First-principles data

- MoSi2-type Zr$_{2}$Pd (space group No. 139): DFT (r2SCAN) (remark: without LO-TO splitting) highest optical phonon frequency at Γ 231 cm⁻¹
- ScInN2 (space group P4/nmm), -0.75% biaxial strain in the (001) plane: hybrid DFT (HSE06) computed minimum direct energy gap 1.701 eV
- ordered NbW$_{0.5}$Mo$_{0.5}$ (space group No. 123): DFT-PBEsol C$_{13}$ 158.1 GPa, C$_{33}$ 403.5 GPa, C$_{44}$ 65.62 GPa, ħω_p (directional average) 8.116 eV, bare in-plane plasma frequency ω$_{p}$,ab 8.144 eV, ħω_p,c 8.059 eV
- K$_{2}$CaH$_{3}$F (space group No. 71): PBEsol+D4 directionally averaged hole effective mass (harmonic mean) 1.541 m0, polycrystalline shear modulus in the Voigt-Reuss-Hill approximation 17.03 GPa, E$_{Hill}$ 41.93 GPa, Voigt-Reuss-Hill Poisson ratio ν$_{VRH}$ 0.231, longitudinal sound velocity v$_{l}$ (polycrystalline) 5.229 km/s
- Co$_{2}$GaGe (space group No. 225): DFT (r2SCAN) average volume per atom 11.8 Å^3/atom
- PbBrI (space group No. 166), 1 GPa: HSE06+D3 lowest optical-branch frequency at the BZ center (negative for an imaginary mode) 17.98 cm⁻¹
- ordered GaP$_{0.25}$As$_{0.75}$ (space group No. 25): r2SCAN+D3(BJ) average volume per atom 21.8 Å^3/atom
- Sr$_{2}$SnPbSi (space group No. 6), -1.2% equibiaxial strain in (010): hybrid DFT (HSE06) density of states within about 0.2 eV of the Fermi energy 0.285 states/eV per atom, energy difference ΔE with respect to the unstrained lattice 2.854 meV/atom, mean in-plane stress σ$_{∥}$ (positive = tensile) -1.224 GPa